1. stepped silicon (001)-(2×1) surface, rebonded SB edge structure, all other surface sites capped by H, reaction Si3H8(g) → SiH(SiH3)2* + H* (dissociative adsorption) at the two atoms of the upper terrace's last dimer (bare Si and bare Si), 4.73 nm² simulation cell: HSE06-D3(BJ)//r2SCAN+rVV10 with a ωB97M-V cluster correction (remark: not checked against measurements) adsorption energy prior to reaction, negative for binding -0.60 eV, ΔE_rxn from the separated reactants to the product -2.68 eV